Simulation summary

Formula & Symmetry & Functional & Absolute value of the nuclear quadrupole coupling constant of zinc [MHz] & Highest ν$_{NQR}$(Zn) [MHz] \\
\hline
La2Ir3ZnP4 & P-4m2 & DFT (r2SCAN) & 3.37 & 1.01 \\